Calculated properties

When InNbP$_{2}$Br$_{2}$ (Pm) is calculated with PBE+D3(BJ), the shear modulus (Hill average) is 11.10 GPa and the Young's modulus (Hill average) is 29.08 GPa.

When a substitutional oxygen impurity at the nitrogen site (ON) (next to 6 Hf) in ordered Hf$_{0.6}$Zr$_{0.4}$N (C2/m) (1/15 substitution) is calculated with revPBE, the density of states within about 0.4 eV of the Fermi level is 0.315 states/eV per atom.

We ran GGA-PBEsol on a (100) slab of SrYCoO$_{4}$ (I4mm) (film 3.7 angstroms in thickness) and found that its surface energy is 0.98 J/m².

When a two-dimensional (2D) nanosheet of Bi$_{2}$OS$_{2}$ (P4/nmm) (2 layers thick) is calculated with optB86b-vdW, the ionization energy is 5.19 eV.

When FeGe$_{2}$TaO$_{6}$ (Fm$\bar{3}$m) is calculated with r2SCAN meta-GGA, the magnetic moment is 0.25 μB per atom.

When Zn3Si2GeN6 (P31m) is calculated with GGA-PBE, the lowest optical phonon at the zone centre (negative if imaginary) is 138.7 cm⁻¹.

Measurements on bulk TiO2 (phase not stated) find a band gap of 3.0 eV (bulk). When a (001) slab of titanium dioxide (TiO$_{2}$) (Pnma) (film 18.0 angstroms in thickness) is calculated with WC, the calculated band gap is 2.63 eV.

When AgAlSeS (I2$_{1}$2$_{1}$2$_{1}$) is calculated with DFT-LDA (remark: doubtful), the hole mass (harmonic mean over directions) is 0.499 m_e.